Calculated properties

The point defect Al_i in CdIn4As4Se (R3m) was studied in the study of a defect (r2SCAN+rVV10, against HSE06's band edges), where its defect's formation energy in mid-gap, under the growth that favours it equals 1.28 eV and its interstitial's formation energy in mid-gap, from its element equals 0.78 eV.

Ti on Ge's site in Mg2SnGeP4 (I-4) was studied in the study of a defect (r2SCAN, against HSE06's band edges), where its defect's formation energy in mid-gap, under the growth that favours it equals 1.41 eV and its defect's formation energy in mid-gap on its cheapest site, under the growth that favours it equals 1.41 eV.